Simulation summary

Sm2MoO6 (C2/c) (at 600 K) was studied in r²SCAN, where its lattice thermal conductivity κL equals 1.7 W m-1 K-1, its lattice thermal conductivity κ_pure of isotopically pure material equals 1.8 W m-1 K-1, its lattice thermal conductivity κL for 100 nm grains equals 1.6 W m-1 K-1, its lattice contribution to the thermal diffusivity equals 0.62 mm²/s, its volumetric heat capacity at constant volume equals 2.84 MJ/(m³ K) and its heat-capacity-weighted anharmonic phonon linewidth as a percentage of frequency equals 5.0. Within r²SCAN, O7RuSm3 (Amm2) (at a temperature of 300 K) is found to have a lattice thermal conductivity κL of 2.5 W m-1 K-1, a lattice thermal conductivity κ_pure of isotopically pure material of 2.5 W m-1 K-1, a lattice thermal conductivity κL for 100 nm grains of 1.9 W m-1 K-1, a lattice contribution to the thermal diffusivity of 1.0 mm²/s, a volumetric heat capacity at constant volume of 2.45 MJ/(m³ K) and a heat-capacity-weighted anharmonic phonon linewidth as a percentage of frequency of 4.4. Within r2SCAN+U, MgMnO5P (Cc) (at a temperature of 600 K) is found to have a lattice thermal conductivity κL of 2.4 W m-1 K-1, a lattice thermal conductivity κ_pure of isotopically pure material of 2.4 W m-1 K-1, a lattice thermal conductivity κL for 100 nm grains of 2.2 W m-1 K-1, a lattice contribution to the thermal diffusivity of 0.73 mm²/s, a volumetric heat capacity at constant volume of 3.34 MJ/(m³ K) and a heat-capacity-weighted anharmonic phonon linewidth as a percentage of frequency of 5.4. Within r²SCAN, O4SeSiTb2 (Pbcm) (at a temperature of 300 K) is found to have an a-axis phonon thermal conductivity κph of 2.5 W m-1 K-1, a lattice thermal conductivity along the b axis of 3.9 W m-1 K-1 and a κL along c of 2.2 W m-1 K-1.